Computed values

Crystal; Space group; System; measured; Method; Remark; Result
PbY₂ZrO₆; R32, rhombohedral; -; -; rSCAN; -; theoretical band gap Eg 2.3 eV
high quartz (SiO₂); -; -; SiO2 (amorphous): electron mass = 0.5 m_e (film, tunnelling effective mass, thermally grown thin oxide, Fowler-Nordheim tunnelling); r2SCAN+D4; -; electron effective mass m* 0.53 m0
1T-CrTe₂; P3̄m1, trigonal; -; -; optB88-vdW; -; "average DOS within approximately ±0.2 eV of the Fermi level 0.523 states/eV per atom; mean Fermi velocity ⟨vF⟩ 5.067 10⁵ m/s; spin polarisation in the vicinity of the Fermi level 41.76 %; maximum atom-resolved spin moment 2.818 Bohr magnetons"
double perovskite Cs₂NaBiF₆; -; lattice fixed to that of Cs₂NaYF₆; -; r²SCAN; -; direction-averaged hole mass mh (harmonic mean) 5.611 m0
perovskite CdSnO₃; -; +0.75% uniaxial strain parallel to [010]; -; r²SCAN; -; "distance from cadmium to the furthest atom in its first coordination sphere 2.849 angstrom; average Poisson strain -0.198 %"
TaNb4N5; P-6m2; -1.2% biaxial strain in the (11-20) plane; -; r²SCAN; -; "average DOS within approximately ±0.2 eV of the Fermi level 0.069 states/eV per atom; strain energy per atom 7.504 meV atom⁻¹; average in-plane stress (tensile positive) -9.248 GPa"
D022 TaAl₃; I4/mmm, tetragonal; -; -; PBE; -; "average DOS within approximately ±0.2 eV of the Fermi level 0.165 states/eV per atom; mean Fermi velocity ⟨vF⟩ 3.473 10⁵ m/s"
NiRu; R3̄m, rhombohedral; lattice fixed to that of NiCu; -; PBEsol; doubtful; net magnetization 0.0 μB/atom
PdAl₂; Fm3̄m, cubic; -; -; PBEsol; -; frequency of the lowest Γ-point optical mode (negative values denote imaginary frequencies) 240.7 cm-1
TaNb₂AsO₁₀; Pm, monoclinic; -1% uniaxial strain parallel to [010]; -; r²SCAN; -; volume 13 Å³/atom
ordered Zr₀.₅Ti₀.₅Si₂; F222, orthorhombic; -; -; PET-OMat-S (machine-learned potential); -; volume 16 Å³/atom
Ag₂PdAl; F4̄3m, cubic; -; -; PET-MAD-S 1.6 (machine-learned potential); -; volume 16 Å³/atom
RbSbRu₂O₆; P4/mmm, tetragonal; -; -; optB86b-vdW; doubtful: it includes the strain energy of another functional's geometry; heat of formation -1.2 eV per atom
ZrPdTe₄; P3̄m1, trigonal; -; -; rev-vdW-DF2; -; "average DOS within approximately ±0.2 eV of the Fermi level 0.342 states/eV per atom; directionally averaged bare plasma frequency 2.691 eV; free-carrier plasma energy in the ab plane 2.944 eV; free-carrier plasma energy in the c direction 2.095 eV; direction-averaged ρλ 34.60 10⁻¹⁶ Ω m²; in-plane ρ0 × λ (⊥ c) 28.73 10⁻¹⁶ Ω m²"
Cd₆S₂Se₃Te; P31m, trigonal; -; -; Stillinger-Weber (force field); -; volume 28 Å³/atom
Sb₂SeTe₂; R3m, rhombohedral; +1% uniaxial strain parallel to [11̄00]; -; PBE+D3(BJ); -; "lattice parameter a 4.222 angstrom; mass per unit volume 6.476 g/cm³; average nearest-neighbor distance 2.953 angstrom; shortest Te–X distance (X in the first shell) 2.986 angstrom; distance from tellurium to the furthest atom in its first coordination sphere 3.180 angstrom; average Poisson strain -0.349 %"